First-principles data

monoclinic Ba3Zn2Sn4 (C2/m) was studied in DFT (r2SCAN), where its incompressibility equals 39 GPa. orthorhombic KSrPS4 (Pnma) was studied in r2SCAN+rVV10, where its incompressibility equals 23 GPa. Chevrel-phase NdMo6Se8 was studied in DFT (r2SCAN), where its incompressibility equals 77 GPa. tetragonal La8Sn5Bi (I-4) was studied in DFT (r2SCAN), where its incompressibility equals 49 GPa. tetragonal LaRuSbO (P4/nmm) was studied in DFT (r2SCAN), where its incompressibility equals 89 GPa. Sr2InBi2 (Cmc21) was studied in r2SCAN+rVV10, where its incompressibility equals 29 GPa. Zr5Ge3P (P63/mcm) was studied in DFT (r2SCAN), where its incompressibility equals 133 GPa. trigonal AgMgRuF6 (P-31c) was studied in DFT (r2SCAN), where its incompressibility equals 56 GPa. La2GaSb (Cmcm) was studied in r2SCAN+rVV10, where its incompressibility equals 51 GPa. Within DFT (r2SCAN), tetragonal Cu4AuZn5 (P4/mmm) is found to have an incompressibility of 135 GPa. Within DFT (r2SCAN), tetragonal Ca2Ag3InAl4 (P-4m2) is found to have an incompressibility of 67 GPa. Within DFT (r2SCAN), Sc7Ir2Te2 (Imm2) is found to have an incompressibility of 85 GPa. rhombohedral Li16Nb2ON8 (R-3) was studied in DFT (r2SCAN), where its incompressibility equals 87 GPa. orthorhombic CaIrIn4 (Pmma) was studied in DFT (r2SCAN), where its incompressibility equals 72 GPa. Within DFT (r2SCAN), Ta2Cr3Al (R-3m) is found to have an incompressibility of 229 GPa. Mg3Ni2Ir3B (P-62m) was studied in DFT (r2SCAN), where its incompressibility equals 177 GPa.